formula  symmetry  system  theory  remark  result  experimental value
Ta5Rh  Cmmm  neutral Ta vacancy (next to 8 Ta), 36-atom cell  r²SCAN  -  density of states within about 0.4 eV of the Fermi energy 0.770 states/eV per atom  -
Ba2ZnNAs  P21/m  -  GGA-PBEsol  -  enthalpy of formation -0.8 eV atom⁻¹  -
yttrium ruthenium iodide Y6RuI10  P-1  neutral missing Y atom (V_Y) (site 2 of 3), 34-atom host supercell  r²SCAN  -  total spin magnetic moment of the cell 3 μ_B; largest local magnetic moment (spin contribution) 0.218 μ_B  -
LuCoO3 perovskite  Pnma  (100)-oriented surface, slab thickness = 5.4 Å  CHGNet 0.3.0 (machine-learned potential)  -  γ_surf 0.8 J m⁻²  -
Mg14InGa intermetallic  P4/mmm  Li incorporated on the Ga sublattice (Li_Ga), 1/4 substitution  GGA-PBEsol  doubtful  density of states within about 0.4 eV of the Fermi energy 0.397 states/eV per atom  -
scandium platinum copper silicide Sc2Pt3CuSi4  P-4m2  neutral Si-on-Pt antisite defect (Si_Pt) (5-fold site), 40-atom host supercell  HSE  -  density of states within about 0.4 eV of the Fermi energy 0.302 states/eV per atom  -
AgCu2 intermetallic  I4/mmm  (110)-oriented surface, slab thickness = 7.7 Å  HSE  -  density of states within about 0.2 eV of the Fermi energy 0.260 states/eV per atom  -
hafnium titanium nitride Hf3TiN4  P4/mmm  neutral missing Hf atom (V_Hf) (site 2 of 2), 32-atom host supercell  HSE12s  -  density of states within about 0.4 eV of the Fermi energy 0.286 states/eV per atom  -
cubic CdTe  -  Mo incorporated on the Cd sublattice (Mo_Cd), 1/16 substitution  GGA-PBEsol  doubtful: a missing or small moment may come from starting with too little spin, or none  calculated largest energy gap near the Fermi level 0.914 eV; calculated ε(lowest unoccupied) − ε(highest occupied) 0.000 eV  undoped CdTe (F-43m): band gap = 1.45 eV (298 K)
scandium gallium oxide Sc3GaO  -  (110)-oriented slab, roughly 13 angstroms thick, using the ordered phase's crystallographic axes, outermost scandium atoms replaced by bismuth  r²SCAN  -  density of states within about 0.2 eV of the Fermi energy 0.397 states/eV per atom  -
Co5Pt4Ni4  I4/m  -  EAM (force field)  -  lowest zone-centre optic mode frequency (negative when imaginary) 69.18 1/cm  -
BaZn3P3  Pm-3n  -  GGA-PBEsol  -  density of states within about 0.4 eV of the Fermi energy 0.177 states/eV per atom  -